{"formula": "PtSe2 on ZrSeS", "xc": "r2SCAN+rVV10 with HSE06 band edges", "remark": "this method failed a lab check: barrier for holes", "hole barrier from the lower sheet into the upper [eV]": -0.341}
{"formula": "Y2BiO2(101)/Ar(100) interface", "xc": "r2SCAN+rVV10", "remark": "this method failed a lab check: work of separation", "work of separation [J/m²]": 0.155}
{"formula": "BaZr0.75Ti0.25O3/KTa0.75Nb0.25O3 on PbSnO3(001)", "xc": "a dielectric-dependent hybrid + spin-orbit coupling", "hole barrier from the first layer into the second [eV]": -0.421, "calculated first layer's gap [eV]": 4.38, "calculated second layer's gap [eV]": 3.28}
{"formula": "tetragonal MoO2(101)/SrCl2(111) interface", "xc": "r2SCAN+rVV10", "remark": "this method failed a lab check: work of separation", "work of separation [J/m²]": 0.778}
{"formula": "ScHf6N", "sg": "C2/c", "xc": "r2SCAN meta-GGA", "remark": "the crystal is unstable", "energy given off on taking up solid Mg [eV per Mg atom]": 0.63}
{"formula": "bilayer with PtTeS on top of MoTeSe", "xc": "HSE06 with r2SCAN's spin-orbit shift", "calculated lower sheet's gap [eV]": 1.59, "calculated upper sheet's gap [eV]": 1.23}
{"formula": "Ru(0001) on MgAl2O4(001) (spinel structure)", "xc": "r2SCAN+rVV10", "spacing [Å]": 2.36}
{"formula": "TaC(100)/SnS monolayer junction", "xc": "r2SCAN+rVV10 with HSE06 band edges", "remark": "the sheet didn't stay whole; this method failed a lab check: a barrier's change between two contacts, against spectra", "electron barrier [eV]": 0.520, "hole barrier [eV]": 1.62}
{"formula": "F-43m HfPdSn(110) on P42/mnm TiO2(110)", "xc": "r2SCAN+rVV10 with HSE06 band edges", "valence offset (film less substrate) [eV]": 2.81, "conduction offset (film less substrate) [eV]": 0.0196}
{"formula": "Cmcm ZrGe2(010) on P42/nmc ZrO2(101), fit 3", "xc": "r2SCAN+rVV10 with HSE06 band edges", "remark": "this method failed a lab check: a barrier's change between two metals on one substrate", "electron barrier [eV]": 1.17, "hole barrier [eV]": 4.52}
{"formula": "Re(0001)/TaN-terminated TaN(10−11) (tungsten carbide type) stack", "xc": "r2SCAN+rVV10", "work of separation [J/m²]": 4.15, "work of adhesion (at most twice the metal's surface energy) [J/m²]": 4.15, "contact angle [degrees]": 73.0, "spacing [Å]": 2.04}
{"formula": "Mg3Co2Ga7", "sg": "C2/c", "xc": "r2SCAN meta-GGA", "density [g/cm³]": 5.79, "energy above competing phases [meV/atom]": 0, "cohesive energy [eV/atom]": 3.08, "states at Fermi level [per eV per atom]": 0.39}